First-principles data

With HSE06 ΔSCF on r²SCAN+rVV10 geometries, we obtain for a Cl atom (bonded to Al of the surface) of the adsorbed product of the step MoCl5 → MoCl4* + Cl* on bare (0001) surface of α-Al2O3 (adsorption density 0.73 nm⁻²) (remark: not checked against measurements; the product may have lower forms) a core-level Cl 2p3/2 binding-energy shift (relative to Cl bonded to H in gaseous HCl) of -3.92 eV.
Calculations on a Cl atom (in BCl2; bonded to B) of reacted BCl3 (split into BCl2 (on O and Ru) and Cl (on Ru)) on Ru(0001) slab with an ordered (2×2) overlayer of O adatoms in threefold hcp positions (¼ monolayer) (adsorption density 0.99 nm⁻²) with RPBE ΔSCF on r²SCAN+rVV10 geometries (remark: not checked against measurements; other products may be lower) yield a core-level Cl 2p3/2 binding-energy shift (relative to Cl bonded to B in gaseous BCl3, after adding the adsorbate-free surface's work function) of -2.11 eV.
Calculations on a Cl atom (in Cl4W; bonded to W, and to 3 Mo of the surface) of the adsorbed product of the step WCl5 → WCl4* + Cl* on adsorbate-free Mo (110) facet (adsorption density 0.89 nm⁻²) with r²SCAN ΔSCF on r²SCAN+rVV10 geometries (remark: not checked against measurements; the product may have lower forms) yield a core-level Cl 2p3/2 binding-energy shift (relative to Cl bonded to H in gaseous HCl, after adding the adsorbate-free surface's work function) of -3.24 eV, an initial-state part of the Cl 2p3/2 shift (relative to Cl bonded to H in gaseous HCl, after adding the adsorbate-free surface's work function) of 1.10 eV and a final-state (screening) part of the Cl 2p3/2 shift (relative to Cl bonded to H in gaseous HCl, after adding the adsorbate-free surface's work function) of -4.34 eV.
Calculations on a Cl atom (bonded to 2 Zn of the surface) of reacted Cl2 (split into Cl (on Zn) and Cl (on O and Zn)) on bare a-InGaZnO4 (adsorption density 0.86 nm⁻²) with PBEsol ΔSCF on r²SCAN+rVV10 geometries (remark: not checked against measurements; one small patch, and a learned potential made the glass; other products may be lower) yield a core-level Cl 2p3/2 binding-energy shift (relative to Cl bonded to Cl in gaseous Cl2) of -2.91 eV.
With PBEsol ΔSCF on r²SCAN+rVV10 geometries, we obtain for a Cl atom (in AlCl2; bonded to Al) of reacted AlCl3 (split into AlCl2 (on Ru) and Cl (on Al and Ru)) on bare RuAl(110) (coverage 1.00 per nm²) (remark: not checked against measurements; other products may be lower) a core-level Cl 2p3/2 binding-energy shift (relative to Cl bonded to Al in gaseous AlCl3, after adding the adsorbate-free surface's work function) of -3.18 eV.
With RPBE ΔSCF on r²SCAN+rVV10 geometries, we obtain for a Cl atom (in C2H6ClSi; bonded to Si, and to Ir of the surface) of reacted SiMe2Cl2 (split into C2H6ClSi (on Ir) and Cl (on Ir)) on adsorbate-free Ir (111) facet (adsorption density 0.98 nm⁻²) (remark: not checked against measurements; other products may be lower) a core-level Cl 2p3/2 binding-energy shift (relative to Cl bonded to Si in gaseous SiMe2Cl2, after adding the adsorbate-free surface's work function) of -1.59 eV.
With PBEsol ΔSCF on r²SCAN+rVV10 geometries, we obtain for a Cl atom (bonded to Si of the surface) of reacted HfCl4 (split into Cl3Hf (on O) and Cl (on Si)) on amorphous SiO2 with a surface Si-CH3 density of 4.1 nm⁻² (adsorption density 0.69 nm⁻²) (remark: not checked against measurements; one small patch, and a learned potential made the glass; other products may be lower) a core-level Cl 2p3/2 binding-energy shift (relative to Cl bonded to Hf in gaseous HfCl4) of -1.49 eV.
With PBEsol ΔSCF on r²SCAN+rVV10 geometries, we obtain for a Cl atom (bonded to Si of the surface) of reacted BCl3 (split into BCl2F (with F from the slab, with no bond to the surface) and Cl (on Si)) on Si(100)-(2×1), with one F on each dimer atom (coverage 0.85 per nm²) (remark: not checked against measurements; other products may be lower) a core-level Cl 2p3/2 binding-energy shift (relative to Cl bonded to B in gaseous BCl3) of -1.77 eV.
Calculations on a Cl atom (bonded to Si and Co of the surface) of reacted TaCl5 (split into Cl3Ta (on Co and Si), Cl (on Si) and Cl (on Co and Si)) on CoSi2(111) (bare, Si-Co-Si termination) (adsorption density 0.91 nm⁻²) with PBEsol ΔSCF on r²SCAN+rVV10 geometries (remark: not checked against measurements; other products may be lower) yield a core-level Cl 2p3/2 binding-energy shift (relative to Cl bonded to Ta in gaseous TaCl5, the mean over its unlike such atoms, after adding the adsorbate-free surface's work function) of -1.96 eV.
Calculations on a Cl atom (in AlCl2; bonded to Al; accepting 3 H bonds from N; one of 2 alike) of the adsorbed product of the step N-H* + AlCl3 → N-AlCl2* + HCl on AlN(10-10) with 1 ML of NH2 on Al and 1 ML of H on N (1 ML = one per top-layer atom of that element) (adsorption density 1.08 nm⁻²) with PBEsol ΔSCF on r²SCAN+rVV10 geometries (remark: not checked against measurements; the product may have lower forms) yield a core-level Cl 2p3/2 binding-energy shift (relative to Cl bonded to Al in gaseous AlCl3) of -2.93 eV.
With RPBE ΔSCF on r²SCAN+rVV10 geometries, we obtain for a Cl atom (bonded to Ti of the surface) of reacted ClF3 (split into Cl (on Ti) and 3 × F (on Ti)) on bare C54-TiSi2(001) (coverage 0.64 per nm²) (remark: not checked against measurements; the thin slab distorts; the surface is metastable, as it has a lower form; other products may be lower) a core-level Cl 2p3/2 binding-energy shift (relative to Cl bonded to 3 F in gaseous ClF3, after adding the adsorbate-free surface's work function) of -10.82 eV.
Calculations on a Cl atom (bonded to Mo, and to Zn of the surface; Cl-Mo 2.69 Å, Cl-surface Zn 2.34 Å) of intact adsorbed MoO2Cl2 on hydroxylated wurtzite ZnO(0001) (5.6 bridging OH/nm²) (adsorption density 0.92 nm⁻²) with r²SCAN ΔSCF on r²SCAN+rVV10 geometries (remark: not checked against measurements; the slab has an unscreened polarization field; partly dissociated, with a bond stretched by over 18%; a bond of the surface opens) yield a core-level Cl 2p3/2 binding-energy shift (relative to Cl bonded to Mo in gaseous MoO2Cl2) of -4.61 eV, an initial-state part of the Cl 2p3/2 shift (relative to Cl bonded to Mo in gaseous MoO2Cl2) of -3.23 eV and a final-state (screening) part of the Cl 2p3/2 shift (relative to Cl bonded to Mo in gaseous MoO2Cl2) of -1.38 eV.